DFT results

Calculations on a 2D sheet of SnSe<sub>2</sub> (stannic selenide) with PBE0@PBE yield an ionization potential of 6.8 eV.
Calculations on CdZn<sub>2</sub>Se<sub>3</sub> [P3m1] with r²SCAN yield an elastic stiffness constant C<sub>33</sub> of 111.8 GPa, an elastic stiffness constant C<sub>44</sub> of 19.97 GPa, a Poisson's ratio from the Hill-averaged bulk and shear moduli of 0.326, a longitudinal wave velocity of the polycrystalline aggregate of 4.098 km s⁻¹, a speed of sound (shear waves, polycrystal) of 2.083 km s⁻¹ and a Debye temperature from elastic wave velocities of 239.2 K.